DFT results

OH-terminated α-cristobalite SiO2(101) with 4.9 OH nm⁻² as single silanols, reaction O-ZrI3* + H2O → O-ZrI2(OH)* + HI (co-reactant's ligand exchange; following O-H* + ZrI4 → O-ZrI3* + HI; the grafted Zr is bonded to one O and one OH of the surface), calculated in a cell of 1.63 square nanometers by transition-state theory on HSE06-D3(BJ)//r²SCAN+rVV10 with a ωB97M-V cluster correction (remark: r2SCAN+rVV10 missed its lab check on barriers) → lg(r/s⁻¹) per vacant site for reaction from the gas phase at 200 °C and 1 Torr 0.2, lg(r/s⁻¹) per vacant site for reaction from the gas phase at 300 °C and 1 Torr 0.5, lg(r/s⁻¹) per vacant site for reaction from the gas phase at 400 °C and 1 Torr 0.7, log10 surface reaction rate constant (s⁻¹, from the adsorbed state, 100 °C) -3.0, log10 surface reaction rate constant (s⁻¹, from the adsorbed state, 200 °C) 0.3, log10 surface reaction rate constant (s⁻¹, from the adsorbed state, 300 °C) 2.4